Computed values

rhombohedral Cs4PbMg3I12 [R-3m] by r²SCAN => net magnetic moment μ 0.00 μB per atom
(211) tetragonal Ba3AuO4 surface [I4/mmm] by r2SCAN+rVV10 (remark: may be polar) => surface formation energy 0.92 J/m2
NiCo2MnNb2O9 [P-3] by r2SCAN+rVV10 => net magnetic moment μ 0.00 μB per atom
Ba6Cu4Sc3InO10Se4 [Amm2] by r²SCAN => calculated density 6.12 g/cc, energy above the lowest-energy combination of other phases -11 meV/atom, cohesive energy (E_coh) 5.33 eV per atom
(10-2) monoclinic Ca3In4O9 surface [C2/m] by r2SCAN+rVV10 => surface formation energy 1.57 J/m2
(011) monoclinic Gd2W4O15 surface [P2_1/c] by r²SCAN => surface formation energy 0.57 J/m2
tetragonal Nb2Co2Ga [P4/mbm] by a learned potential, on a structure that the potential relaxed and DFT didn't => mean atomic volume of the structure optimised with a machine-learned potential and not with DFT 14.24 Å³ per atom, energy of formation ΔEf from a machine-learned interatomic potential at the geometry optimized with that potential rather than DFT -0.208 eV per atom, ML-potential decomposition energy (negative if stable, structure relaxed by the potential and not by DFT) 90 meV/atom
Cs3BSe3 [R-3c] by r²SCAN => net magnetic moment μ 0.00 μB per atom
marcasite-type RuSb2 [Pnnm] by r²SCAN => calculated density 8.87 g/cc, energy above the lowest-energy combination of other phases -139 meV/atom, cohesive energy (E_coh) 4.08 eV per atom [experimental value: density = 9.063 g/cm³ (loellingite, 298 K)]
tetragonal PdSe [P4_2/mbc] by HSE06 => calculated minimum vertical gap between the valence and conduction bands 1.03 eV, calculated density 7.73 g/cc [experimental value: PdSe (P42/m): density = 7.8 g/cm³]
TaW4Bi [P4/nmm] by r²SCAN => cell volume per atom 19.1 Å³ per atom
MoOsB2 [P-6m2] by r²SCAN => calculated bandgap 0.00 eV
(0001) rhombohedral La4SeSI4 surface [R-3m] by optB86b-vdW => surface formation energy 0.13 J/m2
W9TeO30 [P21/m] by HSE06 => calculated band-gap energy (incl. SOC) 2.18 eV, calculated density 6.85 g/cc, energy above the lowest-energy combination of other phases 16 meV/atom
(11-21) trigonal Zn2SI2 surface [P3m1] by r2SCAN+rVV10 (remark: may be polar) => surface formation energy 0.26 J/m2
orthorhombic Ba3Ta3O10 [Cmcm] by r²SCAN => calculated bandgap 0.00 eV
tetragonal Cu16Zn8Si7PoTe32 [P-42m] by HSEsol => calculated density 5.92 g/cc
HgGa2S3Br2 [Amm2] by r2SCAN+rVV10 => enthalpy of formation -0.71 eV per atom
Y2CI2 [P-3m1] by r2SCAN+rVV10 => modulus of rigidity 23 GPa, modulus of elasticity 58 GPa
Pb8Bi9Te9 [Imm2], (101) surface by r2SCAN+rVV10 (remark: perhaps lowered by a distortion) => surface formation energy 0.39 J/m2
tetragonal B2AsP [I-42d] by evGW0 from r2SCAN => smallest direct gap from eigenvalue self-consistent GW0 2.24 eV
orthorhombic SrCaY2Co2Ru2Si4 [P222_1] by r²SCAN => calculated density 5.03 g/cc, energy above the lowest-energy combination of other phases 65 meV/atom, cohesive energy (E_coh) 5.06 eV per atom, density of states at the Fermi energy 0.55 per eV per atom
orthorhombic TaIr2 [Pnma] by r²SCAN => net magnetic moment μ 0.00 μB per atom
monoclinic CdZnBe2Te4 [P2_1] by r2SCAN+rVV10 => cell volume per atom 26.5 Å³ per atom
(001) triclinic Sn3(SO4)2(SeO4)4 surface [P-1] by r2SCAN+rVV10 => semilocal EA 6.53 eV, ionization energy (IE) calculated with a semilocal XC functional 9.71 eV
tetragonal Ta2WSi [P4_2/nbc] by r²SCAN => net magnetic moment μ 0.00 μB per atom
Ni4Pt2In2N [P4/mmm] by r²SCAN => enthalpy of formation -0.22 eV per atom
monoclinic YbAlV2O8 [C2/m] by HSE06 (remark: the magnetic order is undecided) => net magnetic moment μ 0.00 μB per atom
monoclinic BiZn6InSn4O6 [Cm] by r2SCAN+rVV10 => enthalpy of formation -0.99 eV per atom
(100) orthorhombic GaAs surface [Pnma] by r2SCAN+rVV10 => E_vac − E_VBM 5.07 eV [experimental value: GaAs (F-43m): ionisation energy = 5.29 eV ((100) face, c(4x4) reconstructed surface)]
LiGaSe2 [P-4m2], (001) surface by r2SCAN+rVV10 => surface formation energy 0.57 J/m2
La6As2Te3Se [C2/m] by r2SCAN+rVV10 (remark: 99% if the elements aren't told apart) => percentage area of the main crystallographic form in the equilibrium habit 65 %